Simulation summary

Within r²SCAN+U+rVV10, Fe1 O6 Sb2 Sc1 (No. 2) is found to have a theoretical density of 5.20 g/cc and an E_hull (compound itself excluded from the hull) of 45 meV per atom. Within DFT (r2SCAN), O2 Zn3 (No. 156) is found to have a theoretical density of 5.92 g/cc, an E_hull (compound itself excluded from the hull) of 47 meV per atom, an E_coh of 3.28 eV atom⁻¹ and a DOS at the Fermi level of 0.08 per eV per atom. GeMo2O7 (Pnma) was studied in r²SCAN+rVV10, where its theoretical density equals 5.84 g/cc, its E_hull (compound itself excluded from the hull) equals 58 meV per atom, its E_coh equals 5.61 eV atom⁻¹ and its DOS at the Fermi level equals 0.28 per eV per atom. Within DFT (r2SCAN), Bi1 Ir5 (No. 2) is found to have a theoretical density of 17.70 g/cc, an E_hull (compound itself excluded from the hull) of 46 meV per atom, an E_coh of 6.29 eV atom⁻¹ and a DOS at the Fermi level of 0.79 per eV per atom. Within DFT (r2SCAN), Mo2CoSn (Pmmm) is found to have a theoretical density of 9.89 g/cc, an E_hull (compound itself excluded from the hull) of 235 meV per atom, an E_coh of 4.58 eV atom⁻¹ and a DOS at the Fermi level of 0.68 per eV per atom. Au1 Gd2 Pd1 Se5 (No. 11) was studied in r²SCAN+rVV10, where its theoretical density equals 8.32 g/cc, its E_hull (compound itself excluded from the hull) equals 74 meV per atom, its E_coh equals 4.61 eV atom⁻¹ and its DOS at the Fermi level equals 0.18 per eV per atom. Within r²SCAN+U, Lu2 Mn2 O5 (No. 164) is found to have a theoretical density of 7.82 g/cc. Cs1 O2 Tl1 (No. 43) was studied in DFT (r2SCAN), where its theoretical density equals 7.11 g/cc and its E_coh equals 3.19 eV atom⁻¹. tribarium diantimonide (No. 62) was studied in r²SCAN+rVV10, where its theoretical density equals 5.00 g/cc, its E_hull (compound itself excluded from the hull) equals 20 meV per atom and its E_coh equals 3.73 eV atom⁻¹. Ba1 Mg1 Se6 Sn2 (No. 189) was studied in DFT (r2SCAN), where its theoretical density equals 4.75 g/cc, its E_hull (compound itself excluded from the hull) equals 266 meV per atom and its E_coh equals 3.33 eV atom⁻¹. Within DFT (r2SCAN), Au3 Os5 Ta24 (No. 204) is found to have a theoretical density of 17.74 g/cc, an E_hull (compound itself excluded from the hull) of -5 meV per atom, an E_coh of 7.84 eV atom⁻¹ and a DOS at the Fermi level of 0.45 per eV per atom. Within DFT (r2SCAN), Mn1 Sb1 Ti6 (No. 200) is found to have a theoretical density of 5.55 g/cc, an E_hull (compound itself excluded from the hull) of 11 meV per atom, an E_coh of 4.48 eV atom⁻¹ and a DOS at the Fermi level of 1.09 per eV per atom. Within r²SCAN+rVV10, F2 Mo5 O14 (No. 8) is found to have a theoretical density of 4.75 g/cc, an E_hull (compound itself excluded from the hull) of 24 meV per atom and an E_coh of 5.57 eV atom⁻¹. Within r²SCAN+rVV10, P3 Ru1 (No. 15) is found to have a theoretical density of 5.29 g/cc and an E_coh of 4.88 eV atom⁻¹. Fe3Pd2Pt (P4/mmm) was studied in DFT (r2SCAN), where its theoretical density equals 11.56 g/cc, its E_hull (compound itself excluded from the hull) equals 15 meV per atom, its E_coh equals 4.83 eV atom⁻¹ and its DOS at the Fermi level equals 0.61 per eV per atom. Cr1 N6 Ta3 (No. 2) was studied in DFT (r2SCAN), where its theoretical density equals 9.38 g/cc and its E_coh equals 6.76 eV atom⁻¹. Within DFT (r2SCAN), Be3 Co1 Cu2 Fe1 (No. 107) is found to have a theoretical density of 6.73 g/cc, an E_coh of 4.21 eV atom⁻¹ and a DOS at the Fermi level of 0.306 per eV per atom. O4 Ru1 W1 (No. 113) was studied in r²SCAN+U, where its theoretical density equals 8.90 g/cc and its E_hull (compound itself excluded from the hull) equals 85 meV per atom. NbVAsP (P21/m) was studied in DFT (r2SCAN), where its theoretical density equals 6.44 g/cc, its E_hull (compound itself excluded from the hull) equals 59 meV per atom, its E_coh equals 5.16 eV atom⁻¹ and its DOS at the Fermi level equals 0.34 per eV per atom. Within r²SCAN+rVV10, PbSiH3 (P-3m1) is found to have a theoretical density of 3.98 g/cc, an E_hull (compound itself excluded from the hull) of 145 meV per atom, an E_coh of 2.84 eV atom⁻¹ and a DOS at the Fermi level of 0.02 per eV per atom. Within DFT (r2SCAN), Ag1 K1 O2 Tm1 (No. 160) is found to have a theoretical density of 6.34 g/cc, an E_hull (compound itself excluded from the hull) of 312 meV per atom and a DOS at the Fermi level of 0.09 per eV per atom. Within r²SCAN+U+rVV10, I5 V1 Y1 (No. 63) is found to have a theoretical density of 4.63 g/cc and an E_hull (compound itself excluded from the hull) of 120 meV per atom. Experiment gives MgTi2O5 (Cmcm) a density of 3.66 g/cm³ (theoretical full density). Within DFT (r2SCAN), magnesium dititanate (No. 12) is found to have a theoretical density of 3.85 g/cc and an E_coh of 6.32 eV atom⁻¹. Within DFT (r2SCAN), LaAl3N4 (I-42m) is found to have a theoretical density of 4.57 g/cc and an E_coh of 5.57 eV atom⁻¹. Co2 Hf2 Pd13 Ti3 (No. 123) was studied in DFT (r2SCAN), where its theoretical density equals 11.22 g/cc, its E_hull (compound itself excluded from the hull) equals 44 meV per atom, its E_coh equals 5.12 eV atom⁻¹ and its DOS at the Fermi level equals 0.24 per eV per atom. Within r²SCAN+rVV10, La2 Te4 V1 (No. 12) is found to have a theoretical density of 6.57 g/cc, an E_hull (compound itself excluded from the hull) of 34 meV per atom, an E_coh of 4.84 eV atom⁻¹ and a DOS at the Fermi level of 0.12 per eV per atom. Within r²SCAN+rVV10, As4 Pt1 Si2 (No. 146) is found to have a theoretical density of 6.29 g/cc, an E_hull (compound itself excluded from the hull) of 18 meV per atom and an E_coh of 4.30 eV atom⁻¹. Within r²SCAN+rVV10, Hf2 O6 Te1 (No. 14) is found to have a theoretical density of 8.42 g/cc, an E_hull (compound itself excluded from the hull) of 20 meV per atom and an E_coh of 6.60 eV atom⁻¹. Fe2 S4 V1 (No. 164) was studied in DFT (r2SCAN), where its theoretical density equals 3.50 g/cc, its E_hull (compound itself excluded from the hull) equals 50 meV per atom, its E_coh equals 4.43 eV atom⁻¹ and its DOS at the Fermi level equals 0.65 per eV per atom. F2 N1 Nb1 (No. 61) was studied in r²SCAN+rVV10, where its theoretical density equals 4.96 g/cc, its E_hull (compound itself excluded from the hull) equals 5 meV per atom and its E_coh equals 5.80 eV atom⁻¹. Within DFT (r2SCAN), In1 Zn3 (No. 147) (spin polarization neglected) is found to have a theoretical density of 7.09 g/cc, an E_coh of 1.67 eV atom⁻¹ and a DOS at the Fermi level of 0.321 per eV per atom. Al1 As1 Ca2 O6 (No. 9) (spin polarization neglected) was studied in DFT (r2SCAN), where its theoretical density equals 4.54 g/cc and its E_coh equals 5.43 eV atom⁻¹.